DFT results

amorphous Si33Te67 | r²SCAN+rVV10 (remark: a learned potential made the glass) | dens. 4.34 g cm⁻³
Co₀.₆₃Ti₀.₁₄Ta₀.₁₂Fe₀.₁₁ metallic glass | r²SCAN (remark: a learned potential made the glass; some cells are partly ordered) | dens. 9.53 g cm⁻³
amorphous Fe59Co21P20 | r²SCAN (remark: a learned potential made the glass) | specific heat capacity in the harmonic approximation at 100 K 0.246 J g⁻¹ K⁻¹ | specific heat capacity in the harmonic approximation at 150 K 0.340 J g⁻¹ K⁻¹ | specific heat capacity in the harmonic approximation at 200 K 0.391 J g⁻¹ K⁻¹ | specific heat capacity in the harmonic approximation at 250 K 0.420 J g⁻¹ K⁻¹ | specific heat capacity in the harmonic approximation at 300 K 0.438 J g⁻¹ K⁻¹ | specific heat capacity in the harmonic approximation at 400 K 0.458 J g⁻¹ K⁻¹
amorphous silicon aluminum oxynitride (Al/(Si+Al) = 0.11, N/(N+O) = 0.56) | r²SCAN+rVV10 (remark: a learned potential made the glass) | high-frequency dielectric constant 3.31 | εs 7.30
a-InGaOx (In:Ga = 65:35) | r²SCAN+rVV10 (remark: a learned potential made the glass) | average Ga Born effective charge Z* 2.95 e | average In Born effective charge Z* 3.26 e | average O Born effective charge Z* -2.10 e
amorphous Ga65Al29Sn6 oxide | r²SCAN+rVV10 (remark: a learned potential made the glass) | average Al Born effective charge Z* 2.88 e | average Ga Born effective charge Z* 2.95 e | average O Born effective charge Z* -1.96 e | average Sn Born effective charge Z* 3.94 e
amorphous Pb36La14Te50 oxide | r²SCAN+rVV10 (remark: a learned potential made the glass) | average La Born effective charge Z* 4.34 e | average O Born effective charge Z* -2.21 e | average Pb Born effective charge Z* 3.09 e | average Te Born effective charge Z* 3.54 e
a-Si–N–O (40 at.% Si, 40 at.% N and 20 at.% O), Tl at the Si position | HSE (remark: this method missed its lab check in oxides; a learned potential made the glass) | σ of the vertical level E − EV over sites, q = 0 → -1 0.76 eV | σ of the vertical level E − EV over sites, q = -2 → -1 0.64 eV